DFT results

- added fluorine atom in amorphous TiN, averaged over cells: r2SCAN on a learned potential's geometries (remark: a learned potential made the glass) mean hop length along the easiest endless path 1.7 Å
- added hydrogen atom in amorphous TaN, averaged over cells: r2SCAN on a learned potential's geometries (remark: a learned potential made the glass) mean hop length along the easiest endless path 1.8 Å
- added carbon atom in amorphous Ti42Si8N50, averaged over cells: r2SCAN on a learned potential's geometries (remark: a learned potential made the glass) mean hop length along the easiest endless path 1.2 Å
- an extra O atom in amorphous WSi2, mean over cells: r2SCAN on a learned potential's geometries (remark: a learned potential made the glass) mean hop length along the easiest endless path 1.2 Å
- added nitrogen atom in amorphous Ta4N5, averaged over cells: r2SCAN on a learned potential's geometries (remark: an unconverged hop may be higher; exchange with the host's own atoms wasn't searched, and may be easier; a learned potential made the glass) mean hop length along the easiest endless path 1.4 Å